DFT results

DFT-r2SCAN predicts that Sr₃In (space group P4/mmm, no. 123) has a magnetic moment per atom of 0.06 Bohr magnetons per atom.

DFT-r2SCAN gives Li6IrO6 (space group R-3) a magnetic moment per atom of 0.00 Bohr magnetons per atom.